compound; case; functional; remark; site-projected moment of V (Hirshfeld scheme) [μB]; N↑ − N↓ [μB]
one V atom on free-standing monolayer 1T-HfS2 with one S vacancy in the upper face; at the transition state for passing through; r²SCAN+rVV10; the spin state depends on the k-mesh; 3.25; 5